Within HSE06, the lithium mercury telluride Li2HgTe2 (I4/mmm) is found to have a density of 5.115 g/cm³, a mean distance to the nearest neighbour of 2.772 Å, a lattice constant a of 4.221 Å, a lattice constant c of 17.11 Å and a mean distance from the Li site to its 5 nearest neighbours of 3.008 Å. Within r2SCAN, Ba4Mg3ZnGe4 (I-42m) is found to have a density of 4.816 g/cm³, a mean distance to the nearest neighbour of 2.990 Å, a lattice constant a of 6.559 Å, a lattice constant c of 15.68 Å, a mean distance from Mg to its 4 nearest neighbours of 2.815 Å and a mean distance from Zn to its 4 nearest neighbours of 2.782 Å. Within r2SCAN, the hafnium tantalum phosphide Hf3TaP (Pm-3m) is found to have a density of 11.49 g/cm³, a mean distance to the nearest neighbour of 2.579 Å, a lattice constant a of 4.763 Å and a mean distance from the P site to its 6 nearest neighbours of 2.381 Å. Within r2SCAN, Mo2C (molybdenum hemicarbide) (P-31m) is found to have a density of 9.072 g/cm³, a mean distance to the nearest neighbour of 2.103 Å, a lattice constant a of 5.217 Å, a lattice constant c of 4.750 Å and a mean distance from the Mo site to its 3 nearest neighbours of 2.107 Å. As measured, Mo2C (hexagonal, P63/mmc) has a density of 8.9 g/cm³. the tungsten molybdenum aluminum carbide WMo2AlC2 (P6_3/mmc) was studied in r2SCAN, where its density equals 9.483 g/cm³, its mean distance to the nearest neighbour equals 2.233 Å, its lattice constant a equals 3.056 Å, its lattice constant c equals 18.48 Å and its mean distance from the W site to its 6 nearest neighbours equals 2.179 Å. Within r2SCAN, the zirconium niobium vanadium nitride Zr2NbVN4 (Pmm2) is found to have a density of 7.275 g/cm³, a mean distance to the nearest neighbour of 2.209 Å, a lattice constant a of 3.043 Å, a lattice constant b of 5.447 Å, a lattice constant c of 5.264 Å and a mean distance from the V site to its 6 nearest neighbours of 2.199 Å. intermetallic CuCo3Pt2 (P2/m) was studied in PBEsol, where its density equals 14.14 g/cm³, its mean distance to the nearest neighbour equals 2.514 Å, its lattice constant a equals 4.476 Å, its lattice constant b equals 2.621 Å, its lattice constant c equals 6.310 Å and its β of the conventional cell equals 90.30 °. Within HSE06, ordered AuGaSe1.5Te0.5 (C2) is found to have a density of 7.179 g/cm³, a mean distance to the nearest neighbour of 2.486 Å, a lattice constant a of 12.68 Å, a lattice constant b of 6.060 Å, a lattice constant c of 6.059 Å and a β of the conventional cell of 116.9 °. Within r2SCAN, ordered Ga0.2Al0.8P0.8As0.2 (R3m) is found to have a density of 2.984 g/cm³, a mean distance to the nearest neighbour of 2.376 Å, a lattice constant a of 3.898 Å, a lattice constant c of 47.75 Å and a mean distance from the As site to its 4 nearest neighbours of 2.425 Å. SrPd2P4 (I4/mmm) was studied in r2SCAN, where its density equals 5.192 g/cm³, its mean distance to the nearest neighbour equals 2.387 Å, its lattice constant a equals 6.925 Å, its lattice constant c equals 5.660 Å and its mean distance from the Sr site to its 24 nearest neighbours equals 3.641 Å. intermetallic SrMg2La (P4/mmm) was studied in PBEsol, where its density equals 3.525 g/cm³, its mean distance to the nearest neighbour equals 3.434 Å, its lattice constant a equals 4.043 Å, its lattice constant c equals 7.931 Å and its mean distance from the La site to its 8 nearest neighbours equals 3.386 Å. Within r²SCAN+D3(BJ), Al2SeS (R3m) is found to have a density of 2.953 g/cm³, a mean distance to the nearest neighbour of 2.373 Å, a lattice constant a of 3.646 Å, a lattice constant c of 24.18 Å and a mean distance from the Al site to its 4 nearest neighbours of 2.423 Å. Tl3TaSe4 (thallium tantalum selenide) (I-43m) was studied in PBEsol, where its density equals 7.747 g/cm³, its mean distance to the nearest neighbour equals 2.694 Å, its lattice constant a equals 7.807 Å and its mean distance from the Se site to its first shell of neighbours equals 2.397 Å. Within r2SCAN, TiZrCrRu (P4mm) is found to have a density of 7.562 g/cm³, a mean distance to the nearest neighbour of 2.717 Å, a lattice constant a of 3.156 Å, a lattice constant c of 6.441 Å and a mean distance from the Ti site to its 8 nearest neighbours of 2.695 Å. Within PBEsol, the lanthanum calcium tin oxide La2CaSnO6 (R-3) is found to have a density of 6.144 g/cm³, a mean distance to the nearest neighbour of 2.149 Å, a lattice constant a of 5.944 Å, a lattice constant c of 14.11 Å and a mean distance from the Ca site to its 6 nearest neighbours of 2.290 Å. In3Al3Sb5As (P3m1) was studied in r2SCAN, where its density equals 4.933 g/cm³, its mean distance to the nearest neighbour equals 2.675 Å, its lattice constant a equals 4.434 Å, its lattice constant c equals 21.93 Å and its mean distance from the Sb site to its 4 nearest neighbours equals 2.742 Å. Cd2Mg2SSe3 (P3m1) was studied in HSE06, where its density equals 4.206 g/cm³, its mean distance to the nearest neighbour equals 2.560 Å, its lattice constant a equals 4.244 Å, its lattice constant c equals 13.73 Å and its mean distance from the Mg site to its 4 nearest neighbours equals 2.566 Å. Within r2SCAN, Mg2Hg3Zn3Se8 (P3m1) is found to have a density of 5.875 g/cm³, a mean distance to the nearest neighbour of 2.541 Å, a lattice constant a of 4.181 Å, a lattice constant c of 27.60 Å and a mean distance from the Se site to its 4 nearest neighbours of 2.572 Å. Within PBEsol, intermetallic MgIr2Ga (Fm-3m) is found to have a density of 14.23 g/cm³, a mean distance to the nearest neighbour of 2.627 Å, a lattice constant a of 6.066 Å and a mean distance from the Mg site to its 8 nearest neighbours of 2.627 Å. intermetallic NbCo2Cu (Fm-3m) (under biaxial strain of +1.5% in the (001) plane) was studied in r2SCAN, where its density equals 9.274 g/cm³, its mean distance to the nearest neighbour equals 2.518 Å, its shortest distance from Nb to its first shell of neighbours equals 2.518 Å, its longest distance from Nb to its first shell of neighbours equals 2.518 Å and its strain normal to the (001) plane equals -2.128 %. the barium platinum oxide BaPt3O6 (Cmmm) was studied in r2SCAN, where its density equals 10.45 g/cm³, its mean distance to the nearest neighbour equals 2.073 Å, its lattice constant a equals 7.451 Å, its lattice constant b equals 10.64 Å, its lattice constant c equals 3.282 Å and its mean distance from the Ba site to its 8 nearest neighbours equals 2.613 Å. Within r2SCAN, the cesium scandium oxide CsScO2 (R-3m) is found to have a density of 5.350 g/cm³, a mean distance to the nearest neighbour of 2.401 Å, a lattice constant a of 3.344 Å, a lattice constant c of 20.18 Å and a mean distance from the Sc site to its 6 nearest neighbours of 2.198 Å. Within r2SCAN, Ga7P6Sb (R3m) is found to have a density of 4.416 g/cm³, a mean distance to the nearest neighbour of 2.374 Å, a lattice constant a of 3.921 Å, a lattice constant c of 67.41 Å and a mean distance from the Ga site to its 4 nearest neighbours of 2.405 Å. ordered GaP0.8As0.2 (I-4m2) was studied in r2SCAN, where its density equals 4.386 g/cm³, its mean distance to the nearest neighbour equals 2.373 Å, its lattice constant a equals 3.885 Å, its lattice constant c equals 27.46 Å and its mean distance from the Ga site to its 4 nearest neighbours equals 2.379 Å. Within r2SCAN, RbKCl2F2 (Cmcm) is found to have a density of 2.762 g/cm³, a mean distance to the nearest neighbour of 2.392 Å, a lattice constant a of 5.488 Å, a lattice constant b of 18.62 Å, a lattice constant c of 5.495 Å and a mean distance from Rb to its 5 nearest neighbours of 2.769 Å. Within r2SCAN, Al2CO (P-4m2) is found to have a density of 3.075 g/cm³, a mean distance to the nearest neighbour of 1.924 Å, a lattice constant a of 3.272 Å, a lattice constant c of 4.133 Å and a shortest distance from Al to another atom of 1.912 Å. Experiment gives Al2CO (wurtzite type, P63mc) a density of 3.09 g/cm³ (X-ray density, x-ray diffraction). Nb2SiC (P6_3/mmc) was studied in r2SCAN, where its density equals 6.738 g/cm³, its mean distance to the nearest neighbour equals 2.325 Å, its lattice constant a equals 3.230 Å, its lattice constant c equals 12.33 Å and its mean distance from the Si site to its 12 nearest neighbours equals 2.940 Å. Within HSE06, Sr2Ca2Mg2Sb3As (Cm) is found to have a density of 4.023 g/cm³, a mean distance to the nearest neighbour of 2.930 Å, a lattice constant a of 17.67 Å, a lattice constant b of 4.609 Å, a lattice constant c of 7.544 Å and a β of the conventional cell of 90.35 °. Within r2SCAN, the iridium tin telluride IrSnTe (P2_1/c) is found to have a density of 10.69 g/cm³, a mean distance to the nearest neighbour of 2.640 Å, a lattice constant a of 6.702 Å, a lattice constant b of 6.607 Å, a lattice constant c of 6.752 Å and a β of the conventional cell of 114.3 °. intermetallic ZrFe4Co (R3m) was studied in r2SCAN, where its density equals 7.706 g/cm³, its mean distance to the nearest neighbour equals 2.541 Å, its lattice constant a equals 4.872 Å, its lattice constant c equals 11.75 Å, its mean distance from Co to its 6 nearest neighbours equals 2.411 Å and its mean distance from Fe to its 6 nearest neighbours equals 2.528 Å. ordered CdS0.6Te0.4 (I-4m2) was studied in r2SCAN, where its density equals 5.231 g/cm³, its mean distance to the nearest neighbour equals 2.642 Å, its lattice constant a equals 4.386 Å, its lattice constant c equals 30.14 Å and its mean distance from the Cd site to its 4 nearest neighbours equals 2.666 Å. the radium barium selenide RaBaSe2 (R-3m) was studied in r2SCAN, where its density equals 5.636 g/cm³, its mean distance to the nearest neighbour equals 3.357 Å, its lattice constant a equals 4.769 Å, its lattice constant c equals 23.39 Å and its mean distance from the Ba site to its 6 nearest neighbours equals 3.340 Å.